First-principles data

The (010) surface of Mg6S5Se in C2/m (16.6 Å film) was studied in LDA (remark: doubtful: it includes the strain energy of another functional's geometry), where its surface energy σ equals 1.29 J/m^2.
Within WC, Zr on the Ba site in BiBa4Se2 in I41/amd (1 of 16 replaced) is found to have a mean density of states in a window of roughly ±0.4 eV centred on EF of 0.665 states/eV per atom.
Within HISS, Hg4CdSeTe4(010) surface in Imm2 (4.6 Å thick) is found to have a theoretical Eg^dir of 1.959 eV.
In2Y6N(111) surface in Fm-3m (22.1 Å thick) was studied in vdW-DF2, where its theoretical E_gap equals 0.00 eV.
Ni2Cr(001) surface in I4/mmm (21.3 Å thick) was studied in HSE06 (remark: doubtful: it includes the strain energy of another functional's geometry), where its surface energy σ equals 2.19 J/m^2.
Within PBEsol, HfNi2Ge2(100) surface in I4/mmm (3.8 Å thick) is found to have a mean density of states in a window of roughly ±0.2 eV centred on EF of 0.735 states/eV per atom.
Within HISS, Ga3MgBa(100) surface in I-4m2 (9.0 Å thick) (remark: doubtful: it includes the strain energy of another functional's geometry) is found to have a surface energy σ of 0.81 J/m^2.
Within SCAN, CdZnGe2O6 in R3 is found to have a harmonic mean of the directional hole effective masses of 1.892 mₑ.